Calculated properties

With B3LYP-D4/C-PCM, we obtain for Ge-Si bond breaking by H2O, with assistance from NH3, in the water-solvated GeH2(SiH3)-SiH3 cluster model of SiGe (3 additional explicit water molecules, 1 M etchant, direct pathway without adduct formation) (remark: this method missed its lab check; ωB97M-V's barriers for Ge and SiGe are far above those from measured etch rates) a Gibbs free energy increase at 25 °C between the two points that define the ωB97M-V barrier of 148.4 kJ mol⁻¹.
With B3LYP-D4/C-PCM, we obtain for the Ge(GeH3)(SiH3)(OH)-GeH3/OH⁻ etch reaction (SiGe cluster model, Ge-Ge bond breaking, aqueous) (3 additional explicit water molecules, 1 M etchant, associative mechanism) (remark: this method missed its lab check; ωB97M-V's barriers for Ge and SiGe are far above those from measured etch rates) a Gibbs free energy increase at 25 °C between the two points that define the ωB97M-V barrier of 88.8 kJ mol⁻¹.
With B3LYP-D4/C-PCM, we obtain for Si-O bond breaking by acid hydrolysis (H3O⁺, aqueous) in the Si(OH)2F-OSi(OH)3 cluster model of SiO2 (3 additional explicit water molecules, 1 M etchant, associative mechanism) (remark: this method missed its lab check; probably too high, as the hydronium must stay beside the bond) a Gibbs free energy increase at 25 °C between the two points that define the ωB97M-V barrier of 69.6 kJ mol⁻¹.
With B3LYP-D4/C-PCM, we obtain for the aqueous cleavage of the Si-Sb bond of SiH2(OH)-SbH2 (a cluster model of antimony-doped silicon) by water (microsolvated by 3 additional waters, in pure water, direct adduct-free channel) (remark: this method missed its lab check) a Gibbs free energy increase at 25 °C between the two points that define the ωB97M-V barrier of 71.8 kJ mol⁻¹.
With B3LYP-D4/C-PCM, we obtain for the aqueous cleavage of the Ti-N bond of Ti(OH)3-NHTi(OH)3 (a cluster model of the oxidised surface of a nitride of Ti) by HBr (3 further explicit waters, etchant at 1 mol/L, its parts already together, a path on which the metal first binds the new group) (remark: this method missed its lab check; the metal has fewer neighbors than in many solids, so may react far more easily than its film; the metal may hold too few waters; ωB97M-V's barriers on metals are below measured ones; forms with a further bridge, which can be much lower, were left out) a Gibbs free energy increase at 25 °C between the two points that define the ωB97M-V barrier of 34.3 kJ mol⁻¹.
With B3LYP-D4/C-PCM, we obtain for Ga–As bond cleavage in Ga(OH)2(H2O)-AsH2 (a cluster model of GaAs) by HF in aqueous solution (explicit solvation by 3 further H2O, 1 mol dm⁻³ etchant, mechanism in which the metal first coordinates the new ligand) (remark: this method missed its lab check; the metal has fewer neighbors than in many solids, so may react far more easily than its film; the metal may hold too few waters; ωB97M-V's barriers on metals are below measured ones) a Gibbs free energy increase at 25 °C between the two points that define the ωB97M-V barrier of 75.1 kJ mol⁻¹.
With B3LYP-D4/C-PCM, we obtain for H3PO4 attack on cyclic Si(OH)2O(SiH2O)2 (a molecular model of strained SiO2) in aqueous solution with cleavage of the Si–O bond at Si(OH)2-O (3 additional explicit water molecules, 1 M etchant, associative mechanism) (remark: this method missed its lab check) a Gibbs free energy increase at 25 °C between the two points that define the ωB97M-V barrier of 64.4 kJ mol⁻¹.
Calculations on the aqueous cleavage of the Si-P bond of SiH2(OH)-PH2 (a cluster model of phosphorus-doped silicon) by F⁻ (3 additional explicit water molecules, 1 M etchant, associative mechanism) with B3LYP-D4/C-PCM (remark: this method missed its lab check) yield a Gibbs free energy increase at 25 °C between the two points that define the ωB97M-V barrier of 61.1 kJ mol⁻¹.
Calculations on Si(CH3)3–OSiH3 + HCl (aqueous Si–O cleavage, low-k organosilicate cluster model) (explicit solvation by 3 extra waters, 1 molar etchant in preassociated form, direct channel, not via an adduct) with B3LYP-D4/C-PCM (remark: this method missed its lab check) yield a Gibbs free energy increase at 25 °C between the two points that define the ωB97M-V barrier of 99.5 kJ mol⁻¹.
Calculations on the aqueous oxidation of the Ge-Ge bond of GeH2F-GeH3 (a cluster model of germanium) by HO2⁻ (3 further explicit waters, etchant at 1 mol/L, multistep oxidation) with B3LYP-D4/C-PCM (remark: this method missed its lab check; ωB97M-V's barriers for Ge and SiGe are far above those from measured etch rates) yield a Gibbs free energy increase at 25 °C between the two points that define the ωB97M-V barrier of 69.4 kJ mol⁻¹.
With B3LYP-D4/C-PCM, we obtain for Ga-Sb bond breaking by acid hydrolysis (H3O⁺, aqueous) in the GaCl2(H2O)-SbH2 cluster model of GaSb (3 additional explicit water molecules, 1 M etchant, hydrolysis) (remark: this method missed its lab check; the metal has fewer neighbors than in many solids, so may react far more easily than its film; the metal may hold too few waters; ωB97M-V's barriers on metals are below measured ones) a Gibbs free energy increase at 25 °C between the two points that define the ωB97M-V barrier of 80.1 kJ mol⁻¹.
With B3LYP-D4/C-PCM, we obtain for the aqueous cleavage of the Ti-O bond of Ti(OH)2F-OTi(OH)3 (a cluster model of TiO2) by HCl (3 further explicit waters, etchant at 1 mol/L, its parts already together, a path on which the metal first binds the new group) (remark: this method missed its lab check; the metal has fewer neighbors than in many solids, so may react far more easily than its film; the metal may hold too few waters; ωB97M-V's barriers on metals are below measured ones; forms with a further bridge, which can be much lower, were left out) a Gibbs free energy increase at 25 °C between the two points that define the ωB97M-V barrier of 27.5 kJ mol⁻¹.
With B3LYP-D4/C-PCM, we obtain for Si–Si bond rupture in aqueous medium with H2F3⁻ as the etching species (silicon represented by the cluster Si(SiH3)F2–SiH3) (3 additional explicit water molecules, 1 M etchant, associative mechanism) (remark: this method missed its lab check; rough, as its top isn't a saddle) a Gibbs free energy increase at 25 °C between the two points that define the ωB97M-V barrier of 87.2 kJ mol⁻¹.
With B3LYP-D4/C-PCM, we obtain for the InCl2(H2O)-SbH2 + Br2 reaction in water (In–Sb bond oxidation, cluster model of InSb) (+3 explicit H2O, 1 M etchant, 1-step oxidation) (remark: this method missed its lab check; rough, as its top isn't a saddle; B3LYP-D4 and ωB97M-V disagree, so the saddle may be misplaced; the metal has fewer neighbors than in many solids, so may react far more easily than its film; the metal may hold too few waters; ωB97M-V's barriers on metals are below measured ones) a Gibbs free energy increase at 25 °C between the two points that define the ωB97M-V barrier of -0.1 kJ mol⁻¹.
With B3LYP-D4/C-PCM, we obtain for the aqueous cleavage of the Si-O bond of Si(SiH3)3-OH (a cluster model of silicon) by HF (3 further explicit waters, etchant at 1 mol/L, associative path) (remark: this method missed its lab check) a Gibbs free energy increase at 25 °C between the two points that define the ωB97M-V barrier of 76.2 kJ mol⁻¹.
With B3LYP-D4/C-PCM, we obtain for Si–Si bond rupture in aqueous medium with NH2O⁻ as the etching species (silicon represented by the cluster SiH(SiH3)2–SiH3) (3 additional explicit water molecules, 1 M etchant, associative mechanism) (remark: this method missed its lab check) a Gibbs free energy increase at 25 °C between the two points that define the ωB97M-V barrier of 87.7 kJ mol⁻¹.
Calculations on Si-Si scission by H2O(l) (Si model cluster: Si(SiH3)2(OH)-SiH3) (1 further explicit water, in pure water, direct path with no adduct) with B3LYP-D4/C-PCM (remark: this method missed its lab check) yield a Gibbs free energy increase at 25 °C between the two points that define the ωB97M-V barrier of 143.5 kJ mol⁻¹.
Calculations on the aqueous cleavage of the Si-O bond of Si(OSi(OH)3)(OH)2-OSi(OH)3 (a cluster model of SiO2) by acid hydrolysis with H3O⁺ (3 additional explicit water molecules, 1 M etchant, associative mechanism) with B3LYP-D4/C-PCM (remark: this method missed its lab check; probably too high, as the hydronium must stay beside the bond) yield a Gibbs free energy increase at 25 °C between the two points that define the ωB97M-V barrier of 81.5 kJ mol⁻¹.
Calculations on the aqueous cleavage of the B-O bond of B(OH)2-OPO(OH)2 (a cluster model of borophosphosilicate glass) by F⁻ (3 additional explicit water molecules, 1 M etchant, associative mechanism) with B3LYP-D4/C-PCM (remark: this method missed its lab check) yield a Gibbs free energy increase at 25 °C between the two points that define the ωB97M-V barrier of 28.8 kJ mol⁻¹.
With B3LYP-D4/C-PCM, we obtain for the aqueous cleavage of the Si-O bond of Si(CH3)(OH)2-OSiH3 (a cluster model of a low-k organosilicate) by NH2O⁻ (3 further explicit waters, etchant at 1 mol/L, associative path) (remark: this method missed its lab check) a Gibbs free energy increase at 25 °C between the two points that define the ωB97M-V barrier of 75.6 kJ mol⁻¹.
With B3LYP-D4/C-PCM, we obtain for the Zr(OH)3-OZr(OH)3 + 2 HF reaction (aqueous, Zr-O cleavage, ZrO2 cluster model) (explicit solvation by 3 extra waters, 1 molar etchant in preassociated form, bond from metal to entering group formed first) (remark: this method missed its lab check; the metal has fewer neighbors than in many solids, so may react far more easily than its film; the metal may hold too few waters; ωB97M-V's barriers on metals are below measured ones; forms with a further bridge, which can be much lower, were left out) a Gibbs free energy increase at 25 °C between the two points that define the ωB97M-V barrier of 53.3 kJ mol⁻¹.
Calculations on the reaction of Si(OH)3-NH2 (SiN cluster model) with liquid water to break the Si-N bond (neat H₂O, associative path, 2 added explicit H₂O) with B3LYP-D4/C-PCM (remark: this method missed its lab check; ωB97M-V's Si-N barriers are far below those from measured etch rates) yield a Gibbs free energy increase at 25 °C between the two points that define the ωB97M-V barrier of 61.1 kJ mol⁻¹.
Calculations on the Si(GeH3)F2-GeH3 + H2O2 reaction in water (Si–Ge bond oxidation, cluster model of SiGe) (3 extra explicit H2O, [etchant] = 1 M, multistep oxidation pathway) with B3LYP-D4/C-PCM (remark: this method missed its lab check; ωB97M-V's barriers for Ge and SiGe are far above those from measured etch rates) yield a Gibbs free energy increase at 25 °C between the two points that define the ωB97M-V barrier of 64.1 kJ mol⁻¹.
With B3LYP-D4/C-PCM, we obtain for HF2⁻-induced rupture of the Ge–O linkage of Ge(OH)3-OH in aqueous medium (3 additional explicit water molecules, 1 M etchant, associative mechanism) (remark: this method missed its lab check) a Gibbs free energy increase at 25 °C between the two points that define the ωB97M-V barrier of 26.4 kJ mol⁻¹.